Calculations on the band of the O-H stretch of weakly hydrogen-bonded OH bonded to Si (the higher in wavenumber of 2 such; 3 modes per cell) at the reacting site before the step O-H* + HfCl4 → O-HfCl3* + HCl on α-cristobalite SiO2(101) with a single-silanol density of 4.9 nm⁻² (1.6 nm² cell) with r2SCAN+rVV10 (remark: such values missed their lab check in r2SCAN+rVV10; rough for a hydrogen-bonded group) yield an anharmonic wavenumber (Morse estimate) of 3582 cm-1.